Relaxed structures from a DFT study of these cases:
- C on O's site with added H near the interface of amorphous HfO2 on amorphous In3GaZn2O8
- C on O's site near the interface of amorphous HfO2 on amorphous In3GaZn2O8

They can include metastable forms and reference structures, such as a clean host or a free molecule. Learned potentials proposed many of the starting structures, and made any amorphous part.

A periodic cell (CGa10HHf40In30O159Zn20, charge +4, net moment 1 μB), relaxed in r2SCAN:
261
Lattice="11 0 0 0 11 0 0 0 26.6804" pbc="T T T"
O 5.183 3.312 0.017
In 1.702 9.276 0.175
O 4.314 5.812 0.329
O 5.029 0.005 0.482
Ga 0.782 4.085 0.685
O 3.411 8.281 0.723
In 9.583 1.842 0.894
O 10.446 5.437 0.872
O 0.326 7.796 1.149
Zn 4.891 1.785 1.177
O 6.986 5.435 1.365
Zn 6.88 7.484 1.538
O 7.352 9.663 1.472
O 0.495 2.628 1.84
In 9.547 9.402 1.762
O 0.599 10.247 1.765
In 1.796 0.982 1.932
In 4.811 9.514 1.924
Zn 5.692 4.126 1.951
O 1.887 4.965 1.992
Zn 7.142 0.489 2.144
In 3.607 6.52 2.102
O 8.77 7.427 2.191
In 8.795 5.202 2.304
O 9.169 0.406 2.397
O 6.381 2.316 2.398
Ga 0.661 6.377 2.35
O 3.474 2.085 2.588
O 9.061 3.166 2.747
O 5.293 7.637 2.811
O 3.043 10.403 2.833
Zn 2.996 3.808 3.299
O 2.037 7.235 3.276
O 4.587 4.972 3.352
In 1.445 9.177 3.39
O 5.674 10.764 3.496
O 10.518 5.711 3.637
Zn 7.534 2.496 3.903
In 10.905 3.509 3.878
Zn 4.036 0.71 3.975
O 10.274 9.191 4.014
O 0.616 1.364 4.097
O 7.877 5.519 4.265
In 9.874 0.279 4.389
In 9.095 7.363 4.41
In 5.771 6.429 4.599
O 7.925 0.708 4.854
O 1.86 3.681 4.938
O 7.178 8.003 4.905
In 6.617 9.901 5.142
O 1.815 9.153 5.383
O 7.077 3.094 5.701
O 9.862 3.584 5.701
O 3.82 6.747 5.705
O 3.321 0.966 5.768
Ga 8.119 4.621 5.89
In 1.427 1.667 5.973
Ga 3.287 8.41 6.12
Zn 0.026 9.167 6.183
O 4.717 9.555 6.176
In 2.602 5.152 6.256
O 10.663 0.147 6.441
O 6.303 5.467 6.393
O 9.818 7.735 6.375
In 7.644 1.396 6.874
Zn 5.511 3.577 6.903
Ga 4.391 0.172 7.038
O 7.424 10.313 7.048
H 1.874 10.272 7.205
O 5.581 1.557 7.332
O 1.008 5.482 7.492
O 3.801 4.154 7.568
O 8.8 5.214 7.558
In 10.582 3.944 7.69
C 1.441 9.463 7.8
Ga 9.217 6.984 7.891
O 0.954 2.182 7.964
O 2.324 8.418 7.973
Zn 6.324 6.119 8.144
O 9.017 2.288 8.162
In 10.368 0.623 8.504
O 7.631 7.507 8.741
O 6.302 4.051 8.841
O 4.251 10.672 8.802
In 7.294 9.645 8.946
O 0.841 9.931 8.908
Zn 1.414 6.623 9.005
O 10.48 7.085 9.301
Zn 5.408 1.331 9.353
Zn 2.077 2.126 9.531
In 4.319 4.479 9.606
O 9.318 9.974 9.57
O 7.149 0.695 9.658
In 8.082 3.575 9.684
O 10.134 4.288 9.814
O 5.266 6.465 9.809
O 4 2.442 9.93
In 2.783 9.818 9.977
O 2.654 5.748 10.236
Ga 10.532 8.773 10.37
O 10.451 1.206 10.505
O 2.279 0.583 10.834
Ga 9.832 5.949 10.816
O 1.446 8.196 10.761
O 6.492 9.1 10.82
In 7.034 7.091 10.961
In 8.535 0.602 11.205
O 1.639 3.05 11.22
O 8.053 5.301 11.161
In 3.843 7.17 11.264
O 9.175 7.716 11.357
O 8.436 2.709 11.619
In 10.587 3.053 11.629
O 3.83 9.202 11.66
Zn 0.739 0.433 11.947
Ga 5.455 10.112 11.916
In 3.636 1.961 11.996
O 4.083 4.154 12.043
In 2.04 4.846 12.145
O 10.812 9.713 12.13
O 10.89 5.29 12.196
O 5.493 0.926 12.261
O 5.516 6.778 12.567
Zn 8.063 4.186 12.899
In 1.322 8.356 12.904
O 7.911 10.598 12.882
O 2.672 6.659 13.129
O 10.783 1.568 13.188
In 9.141 8.835 13.188
Ga 5.047 5.105 13.27
O 2.643 1.011 13.576
O 6.409 4.026 13.768
O 5.327 9.858 13.797
O 10.705 7.508 13.911
O 1.262 3.96 13.961
O 7.772 7.638 14.06
Zn 5.937 7.984 14.123
Hf 6.43 0.509 14.326
O 9.235 4.504 14.391
Hf 10.962 5.574 14.419
Zn 3.42 10.41 14.397
Hf 1.247 2.069 14.721
O 2.317 8.777 14.688
Zn 9.896 0.732 14.827
O 4.354 5.322 14.982
O 5.163 1.938 15.097
O 8.167 0.374 15.354
Hf 3.175 7.01 15.412
O 0.59 10.942 15.353
Zn 8.306 6.721 15.619
O 10.52 2.428 15.723
O 4.923 7.999 15.728
Hf 5.835 3.898 15.78
O 1.495 5.945 15.821
O 2.506 2.413 16.243
O 5.944 10.83 16.23
O 7.497 2.744 16.297
O 9.992 5.926 16.256
O 3.171 10.723 16.32
O 6.964 5.443 16.381
Hf 9.255 3.833 16.457
Hf 1.406 9.735 16.716
Hf 4.367 1.227 16.904
O 7.657 7.967 17.041
Hf 7.81 0.894 17.33
O 2.543 7.85 17.287
Hf 5.841 8.971 17.263
O 4.722 3.418 17.361
O 10.831 8.291 17.357
O 0.147 4.134 17.605
O 9.517 10.689 17.633
Hf 0.661 6.419 17.679
Hf 2.016 3.329 17.937
O 9.242 2.093 18.218
O 8.613 4.636 18.214
O 5.983 1.298 18.345
Hf 9.074 8.811 18.33
Hf 7.078 6.032 18.366
O 5.336 7.415 18.452
O 4.519 9.945 18.545
O 7.266 10.046 18.54
O 1.321 10.675 18.479
O 3.382 1.909 18.691
O 2.21 5.202 18.705
O 0.902 2.132 19.119
Hf 10.499 0.571 19.229
Hf 10.049 3.687 19.441
O 5.991 4.848 19.391
Hf 3.625 8.172 19.399
Hf 5.257 3.025 19.465
O 10.686 5.886 19.496
O 8.364 7.196 19.477
O 1.501 7.726 19.718
O 10.031 9.497 19.983
Hf 2.528 0.682 20.102
Hf 5.933 10.748 20.067
O 6.843 2.45 20.514
Hf 1.541 5.783 20.632
O 4.536 1.064 20.742
O 9.83 1.943 20.682
O 8.732 4.516 20.746
O 3.632 6.607 20.671
O 2.737 9.711 20.736
O 5.115 9.073 20.926
O 0.653 0.189 20.996
O 0.503 3.994 21.012
Hf 9.304 6.365 21.14
O 4.288 3.707 21.15
Hf 0.717 9.079 21.181
O 7.375 10.715 21.396
O 2.311 1.936 21.714
O 0.122 6.979 21.87
Hf 7.487 3.501 21.996
Hf 0.326 2.141 22.056
O 8.017 7.623 22.071
Hf 4.411 5.501 22.22
O 6.417 5.223 22.381
O 2.272 5.603 22.523
Hf 3.917 9.148 22.588
Hf 8.212 9.53 22.644
Hf 4.155 2.174 22.659
O 1.973 8.562 22.81
O 10.226 9.399 22.773
O 4.18 0.047 23.113
O 8.849 5.398 23.097
O 8.919 2.605 23.245
O 6.197 2.366 23.259
O 4.809 7.385 23.285
O 4.076 4.068 23.649
O 0.627 0.663 23.701
O 0.45 3.249 23.781
Hf 7.243 6.614 23.781
Hf 1.385 6.855 23.775
O 8.624 10.902 24.242
O 7.26 8.661 24.252
Hf 9.73 4.172 24.483
Hf 7.541 1.678 24.642
O 3.241 1.872 24.579
Hf 10.511 10.266 24.652
O 10.943 5.903 24.842
O 6.127 0.187 24.9
O 3.697 9.208 24.865
O 5.754 5.811 24.996
O 2.806 6.291 25.045
Hf 4.115 0.128 25.239
Hf 1.178 1.906 25.241
O 0.562 8.484 25.212
O 8.02 3.503 25.447
O 8.405 6.325 25.525
Hf 3.842 4.357 25.613
Hf 4.48 7.404 25.589
O 10.813 0.596 26.15
Hf 7.259 9.874 26.052
O 10.568 3.149 26.151
O 2.135 3.543 26.245
Zn 6.893 4.826 26.229
Hf 10.109 7.105 26.237
O 9.264 9.098 26.245
O 2.356 0.345 26.484
O 7.903 0.945 26.611
O 6.023 8.289 26.579

A periodic cell (CGa10HHf40In30O159Zn20, charge +3), relaxed in r2SCAN:
261
Lattice="11 0 0 0 11 0 0 0 26.6804" pbc="T T T"
O 7.941 1.008 0.008
O 5.3 3.425 0.01
O 4.333 5.878 0.349
In 1.666 9.349 0.291
O 4.965 0.041 0.567
Ga 0.863 4.134 0.76
O 3.424 8.389 0.772
O 10.481 5.483 0.913
Zn 4.87 1.876 1
In 9.667 1.872 0.963
O 0.287 7.867 1.198
O 7.06 5.515 1.401
O 7.486 9.673 1.429
Zn 6.899 7.624 1.603
In 9.638 9.415 1.827
Zn 5.739 4.216 1.935
O 0.717 10.294 1.945
Zn 7.192 0.512 2.039
O 0.543 2.721 1.987
O 1.943 5.126 2
In 3.598 6.652 2.105
In 4.618 9.685 2.115
O 8.76 7.48 2.349
In 1.783 1.048 2.387
O 3.48 2.243 2.394
In 8.841 5.284 2.408
Ga 0.666 6.469 2.425
O 9.204 0.446 2.464
O 6.289 2.34 2.512
O 9.074 3.229 2.827
O 5.287 7.805 2.819
Zn 3.185 3.92 3.344
O 4.673 5.182 3.295
O 3.045 10.542 3.281
O 2.016 7.36 3.393
O 5.782 10.827 3.491
O 10.562 5.746 3.711
Zn 4.806 1.46 3.76
In 1.46 9.277 3.775
Zn 7.606 2.528 3.948
In 10.976 3.518 3.997
O 10.296 9.207 4.018
O 0.59 1.332 4.285
O 7.899 5.616 4.398
In 9.796 0.23 4.495
In 9.092 7.479 4.529
In 5.773 6.591 4.571
O 7.879 0.799 4.934
O 1.949 3.974 4.908
O 4.475 2.832 5.016
O 7.141 8.141 5.004
In 6.551 10.047 5.265
O 3.774 7.09 5.662
O 7.153 3.131 5.81
O 9.907 3.691 5.76
Ga 8.241 4.622 5.929
O 1.769 9.521 5.916
Ga 3.015 2.705 6.084
In 1.415 0.804 6.226
In 2.438 5.61 6.159
O 6.131 5.626 6.397
Zn 5.46 3.804 6.522
O 9.844 7.717 6.491
O 4.681 9.854 6.477
O 10.482 10.998 6.526
Ga 3.279 8.596 6.575
Zn 0.058 9.106 6.946
In 7.503 1.403 7.001
O 7.558 10.319 7.09
O 5.241 0.976 7.243
O 3.586 4.116 7.28
H 3.432 0.141 7.454
O 0.948 5.498 7.519
C 4.507 10.843 7.505
O 8.667 5.164 7.665
In 10.612 3.855 7.756
Ga 9.063 6.952 7.934
Zn 6.055 6.465 8.014
O 0.752 2.035 8.05
O 8.961 2.288 8.17
O 2.785 8.031 8.256
In 10.192 0.527 8.609
O 6.101 3.551 8.699
O 7.477 7.586 8.712
O 0.48 9.742 8.797
O 4.728 10.293 8.753
Zn 1.383 6.676 9.02
In 6.999 9.727 8.965
Zn 5.427 1.609 9.236
O 10.338 7.028 9.288
In 4.218 4.378 9.422
O 7.078 0.815 9.573
Zn 1.873 1.975 9.552
In 7.993 3.609 9.6
O 5.251 6.276 9.747
In 2.492 9.591 9.653
O 9.03 9.977 9.728
O 3.803 2.37 9.795
O 10.109 4.232 9.828
O 2.616 5.578 10.187
Ga 10.439 8.792 10.262
O 10.354 1.142 10.583
O 2.245 0.365 10.664
O 1.295 7.988 10.694
Ga 9.802 5.915 10.8
In 7.003 7.09 10.932
O 6.385 9.074 10.889
O 7.983 5.266 11.069
In 3.781 7.071 11.139
In 8.379 0.579 11.198
O 1.571 2.874 11.286
O 9.099 7.662 11.355
O 3.611 9.097 11.457
O 8.33 2.702 11.577
In 10.487 2.987 11.638
Ga 5.166 10.032 11.836
Zn 0.724 0.367 11.91
In 3.556 1.868 11.902
O 4.041 4.023 12.028
In 2.003 4.732 12.106
O 10.81 9.642 12.087
O 5.39 0.834 12.187
O 10.847 5.215 12.181
O 5.449 6.712 12.493
In 1.305 8.267 12.808
Zn 8.016 4.162 12.862
O 7.909 10.602 12.94
O 2.641 6.563 13.067
In 9.128 8.803 13.143
O 10.744 1.501 13.195
Ga 4.973 5.038 13.226
O 2.549 0.921 13.491
O 5.193 9.782 13.722
O 6.38 4.031 13.761
O 10.682 7.453 13.873
O 1.23 3.904 13.957
Zn 5.874 7.929 14.045
O 7.729 7.666 14.07
Hf 6.379 0.39 14.286
O 9.195 4.485 14.368
Hf 10.943 5.534 14.386
Zn 3.323 10.36 14.375
O 2.275 8.706 14.629
Hf 1.196 2.013 14.698
Zn 9.838 0.681 14.79
O 4.328 5.278 14.959
O 5.187 1.885 15.078
O 8.113 0.354 15.378
Hf 3.151 6.974 15.375
O 0.54 10.897 15.372
Zn 8.29 6.695 15.584
O 10.479 2.389 15.71
O 4.918 7.934 15.704
Hf 5.827 3.866 15.762
O 1.483 5.897 15.795
O 2.488 2.341 16.214
O 9.984 5.896 16.233
O 5.881 10.735 16.181
O 7.491 2.74 16.334
O 3.134 10.677 16.301
Hf 9.249 3.817 16.444
O 6.966 5.406 16.377
Hf 1.374 9.701 16.725
Hf 4.357 1.17 16.872
O 7.673 7.917 17.054
Hf 5.848 8.908 17.229
Hf 7.825 0.882 17.334
O 4.684 3.377 17.335
O 2.517 7.806 17.257
O 10.82 8.248 17.373
O 0.163 4.102 17.585
Hf 0.665 6.374 17.648
O 9.531 10.663 17.657
Hf 2.043 3.292 17.903
O 9.252 2.063 18.244
O 8.644 4.616 18.219
O 5.984 1.258 18.316
Hf 9.075 8.785 18.349
Hf 7.104 5.996 18.357
O 5.342 7.372 18.441
O 4.534 9.902 18.518
O 7.268 10.015 18.517
O 1.318 10.645 18.492
O 3.388 1.861 18.676
O 2.22 5.165 18.691
O 0.917 2.122 19.116
Hf 10.514 0.55 19.247
Hf 10.089 3.662 19.44
O 6.002 4.799 19.354
Hf 3.651 8.148 19.396
Hf 5.27 2.98 19.451
O 10.719 5.859 19.498
O 8.383 7.16 19.488
O 1.542 7.713 19.735
O 10.044 9.469 20.01
Hf 5.949 10.708 20.045
Hf 2.545 0.67 20.117
O 6.863 2.418 20.508
Hf 1.58 5.763 20.625
O 3.67 6.563 20.648
O 4.56 1.036 20.731
O 9.862 1.933 20.709
O 8.766 4.49 20.748
O 2.769 9.705 20.738
O 5.137 9.035 20.898
O 0.676 0.176 21.017
O 0.532 3.979 21.033
Hf 9.351 6.336 21.143
O 4.33 3.673 21.153
Hf 0.755 9.064 21.188
O 7.39 10.669 21.383
O 2.346 1.917 21.741
O 0.165 6.97 21.876
Hf 7.539 3.454 21.992
Hf 0.36 2.132 22.096
O 8.084 7.617 22.071
Hf 4.461 5.482 22.206
O 6.474 5.184 22.375
O 2.32 5.599 22.518
Hf 3.974 9.126 22.592
Hf 8.276 9.527 22.644
Hf 4.202 2.159 22.676
O 2.029 8.552 22.81
O 10.287 9.401 22.806
O 4.24 0.036 23.115
O 8.912 5.382 23.109
O 4.896 7.353 23.241
O 6.254 2.341 23.281
O 8.975 2.59 23.272
O 0.664 0.675 23.748
O 4.128 4.068 23.655
O 0.508 3.235 23.824
Hf 7.288 6.603 23.762
Hf 1.444 6.853 23.78
O 7.312 8.658 24.23
O 8.663 10.901 24.28
Hf 9.803 4.164 24.505
O 3.32 1.874 24.607
Hf 7.591 1.692 24.693
Hf 10.57 10.26 24.69
O 3.81 9.168 24.811
O 0.014 5.891 24.856
O 6.175 0.208 25.003
O 5.814 5.821 25.012
O 2.883 6.29 25.025
Hf 4.143 0.088 25.244
O 0.637 8.477 25.242
Hf 1.253 1.88 25.318
O 8.091 3.525 25.471
O 8.464 6.353 25.514
Hf 3.884 4.406 25.614
Hf 4.562 7.419 25.609
Hf 7.353 9.844 26.041
O 10.834 0.589 26.211
O 10.657 3.164 26.225
Hf 10.173 7.105 26.235
O 9.345 9.093 26.24
O 2.361 0.261 26.347
O 2.207 3.556 26.299
Zn 7.013 4.905 26.26
O 6.108 8.294 26.546

A periodic cell (CGa10HHf40In30O159Zn20, charge +3), relaxed in r2SCAN:
261
Lattice="11 0 0 0 11 0 0 0 26.6804" pbc="T T T"
O 7.966 1.006 0.011
O 5.316 3.424 0.001
O 4.358 5.875 0.34
In 1.677 9.354 0.294
O 4.966 0.054 0.554
Ga 0.885 4.115 0.76
O 3.439 8.389 0.762
O 10.508 5.476 0.916
Zn 4.861 1.884 0.994
In 9.714 1.852 0.966
O 0.309 7.866 1.208
O 7.079 5.511 1.392
O 7.5 9.676 1.431
Zn 6.918 7.614 1.595
In 9.653 9.413 1.836
Zn 5.755 4.218 1.928
Zn 7.223 0.542 1.982
O 0.572 2.712 1.999
O 1.97 5.119 1.979
O 0.743 10.301 1.958
In 3.624 6.658 2.089
In 4.641 9.687 2.09
O 8.777 7.47 2.337
O 3.5 2.247 2.404
In 8.862 5.266 2.391
Ga 0.691 6.451 2.419
O 9.238 0.442 2.472
In 1.805 1.048 2.476
O 6.314 2.354 2.506
O 9.109 3.22 2.823
O 5.312 7.816 2.823
Zn 3.181 3.942 3.319
O 4.688 5.186 3.287
O 3.08 10.509 3.281
O 2.049 7.324 3.397
O 5.811 10.861 3.451
O 10.575 5.745 3.708
Zn 4.84 1.493 3.762
In 1.487 9.243 3.76
Zn 7.647 2.516 3.93
In 10.99 3.501 4.026
O 10.309 9.192 4.02
O 0.678 1.345 4.348
O 7.903 5.589 4.373
In 9.918 0.241 4.5
In 9.133 7.433 4.511
In 5.784 6.576 4.566
O 7.973 0.783 4.914
O 1.956 4.022 4.886
O 4.474 2.836 5.03
O 7.175 8.104 5.011
In 6.676 10.031 5.113
O 3.832 7.097 5.724
O 7.143 3.092 5.8
O 9.878 3.682 5.765
Ga 8.2 4.617 5.932
O 1.73 9.402 5.878
Ga 2.963 2.721 6.042
In 2.447 5.632 6.171
O 6.194 5.591 6.382
O 4.575 9.956 6.367
In 1.566 0.704 6.451
Zn 5.445 3.792 6.518
O 9.814 7.682 6.49
Ga 3.232 8.581 6.624
O 10.514 10.998 6.563
Zn 0.018 9.085 6.924
In 7.613 1.393 6.953
O 7.428 10.329 7.049
O 5.161 0.914 7.258
O 3.585 4.136 7.274
C 4.848 10.692 7.433
O 0.926 5.506 7.502
O 8.65 5.121 7.682
In 10.612 3.849 7.757
Ga 9.062 6.905 7.937
Zn 6.034 6.434 8
H 2.458 10.869 7.984
O 0.725 2.056 8.104
O 8.964 2.268 8.204
O 2.771 7.991 8.293
In 10.219 0.518 8.649
O 4.833 10.14 8.58
O 6.081 3.544 8.692
O 7.472 7.558 8.695
O 0.328 9.631 8.82
Zn 1.345 6.675 9.023
In 7.096 9.676 8.976
Zn 5.441 1.653 9.257
O 10.309 6.987 9.308
In 4.176 4.374 9.419
O 7.038 0.772 9.544
Zn 1.869 1.956 9.582
In 7.981 3.628 9.587
In 2.366 9.679 9.561
O 5.223 6.268 9.721
O 3.799 2.353 9.801
O 10.089 4.223 9.838
O 9.003 9.995 9.79
O 2.581 5.574 10.183
Ga 10.391 8.755 10.296
O 10.32 1.134 10.616
O 2.191 0.381 10.749
O 1.272 7.991 10.715
Ga 9.77 5.899 10.816
In 6.954 7.073 10.939
O 6.386 9.071 10.879
O 7.949 5.262 11.068
In 3.715 7.124 11.064
In 8.328 0.596 11.205
O 1.554 2.899 11.297
O 3.612 9.152 11.3
O 9.061 7.651 11.363
O 8.297 2.706 11.567
In 10.472 2.986 11.641
Ga 5.146 10.042 11.797
In 3.526 1.871 11.922
Zn 0.672 0.355 11.955
O 4.018 4.025 12.022
In 1.986 4.751 12.115
O 10.76 9.632 12.113
O 5.379 0.843 12.167
O 10.819 5.214 12.196
O 5.382 6.736 12.46
In 1.257 8.262 12.822
Zn 7.993 4.152 12.866
O 7.867 10.602 12.941
O 2.619 6.584 13.065
O 10.718 1.517 13.216
Ga 4.937 5.063 13.209
In 9.079 8.801 13.151
O 2.547 0.949 13.536
O 5.144 9.784 13.685
O 6.352 4.068 13.753
O 10.636 7.452 13.888
O 1.213 3.917 13.969
Zn 5.827 7.937 14.02
O 7.679 7.652 14.06
Hf 6.349 0.382 14.277
O 9.168 4.482 14.374
Hf 10.915 5.534 14.395
Zn 3.299 10.364 14.38
O 2.243 8.716 14.63
Hf 1.179 2.029 14.709
Zn 9.819 0.688 14.812
O 4.302 5.288 14.951
O 5.179 1.892 15.07
O 8.086 0.355 15.377
Hf 3.128 6.979 15.367
O 0.522 10.905 15.378
Zn 8.263 6.693 15.577
O 10.459 2.394 15.728
O 4.895 7.942 15.693
Hf 5.808 3.875 15.751
O 1.46 5.91 15.796
O 2.478 2.352 16.22
O 9.958 5.896 16.24
O 5.845 10.723 16.161
O 7.473 2.745 16.334
O 3.112 10.684 16.308
O 6.95 5.405 16.383
Hf 9.227 3.822 16.452
Hf 1.356 9.706 16.724
Hf 4.342 1.176 16.863
O 7.663 7.919 17.049
Hf 5.836 8.906 17.218
Hf 7.814 0.89 17.332
O 4.675 3.385 17.332
O 2.506 7.81 17.258
O 10.807 8.25 17.374
O 0.154 4.109 17.59
Hf 0.655 6.378 17.652
O 9.523 10.666 17.655
Hf 2.034 3.297 17.91
O 9.238 2.064 18.248
O 8.63 4.615 18.228
O 5.972 1.257 18.302
Hf 9.063 8.787 18.347
Hf 7.092 5.997 18.36
O 5.33 7.367 18.428
O 4.527 9.898 18.515
O 7.258 10.018 18.506
O 1.307 10.645 18.495
O 3.381 1.863 18.674
O 2.215 5.172 18.691
O 0.907 2.121 19.115
Hf 10.504 0.549 19.249
Hf 5.266 2.978 19.443
Hf 10.085 3.661 19.44
O 5.993 4.802 19.365
Hf 3.639 8.145 19.382
O 10.713 5.859 19.502
O 8.377 7.161 19.486
O 1.532 7.71 19.73
O 10.037 9.468 20.01
Hf 5.945 10.702 20.04
Hf 2.54 0.666 20.113
O 6.86 2.41 20.498
Hf 1.579 5.761 20.627
O 3.667 6.567 20.644
O 4.559 1.035 20.72
O 9.855 1.933 20.711
O 2.767 9.701 20.73
O 8.768 4.488 20.753
O 5.139 9.029 20.888
O 0.672 0.175 21.015
O 0.535 3.977 21.031
O 4.326 3.668 21.145
Hf 9.354 6.335 21.139
Hf 0.754 9.061 21.185
O 7.389 10.661 21.379
O 2.348 1.91 21.739
O 0.17 6.965 21.877
Hf 7.546 3.437 21.984
Hf 0.36 2.129 22.094
O 8.087 7.615 22.068
Hf 4.473 5.478 22.192
O 6.488 5.171 22.372
O 2.331 5.595 22.516
Hf 3.981 9.116 22.58
Hf 8.281 9.524 22.642
Hf 4.21 2.155 22.665
O 2.033 8.549 22.806
O 10.293 9.393 22.803
O 4.255 0.029 23.1
O 8.932 5.383 23.111
O 4.904 7.342 23.23
O 6.265 2.33 23.28
O 8.988 2.583 23.269
O 4.144 4.068 23.646
O 0.666 0.671 23.739
O 0.522 3.23 23.821
Hf 7.309 6.591 23.757
Hf 1.456 6.848 23.779
O 7.326 8.647 24.232
O 8.678 10.893 24.282
Hf 9.82 4.16 24.504
O 3.339 1.872 24.595
Hf 7.607 1.688 24.691
Hf 10.587 10.25 24.686
O 3.839 9.159 24.792
O 0.031 5.883 24.861
O 6.199 0.199 25.002
O 5.834 5.819 25.005
O 2.898 6.287 25.024
Hf 4.162 0.082 25.223
O 0.65 8.467 25.243
Hf 1.273 1.867 25.309
O 8.108 3.521 25.467
O 8.484 6.35 25.516
Hf 3.897 4.403 25.604
Hf 4.582 7.414 25.593
Hf 7.374 9.832 26.037
O 10.853 0.577 26.209
O 10.679 3.155 26.226
Hf 10.192 7.1 26.24
O 9.363 9.088 26.245
O 2.37 0.23 26.287
O 2.229 3.541 26.293
Zn 7.027 4.897 26.253
O 6.118 8.296 26.55
